Calculated properties

PBEsol on HSE06 geometries gives a beryllium–boron defect pair (Be_Ga–B_Ga) in wurtzite gallium nitride (charge 0, spin 1/2, about Cs symmetry, nucleus: Ga with 4 N at 1.95 Å, 4.5 Å from the atom with the most spin, mean of 2 alike) (remark: the isotropic part lacks core polarization) an A_iso(⁶⁹Ga) of -6.20 MHz and a ⁶⁹Ga anisotropic hyperfine parameter b (A∥ = a + 2b) of 0.52 MHz.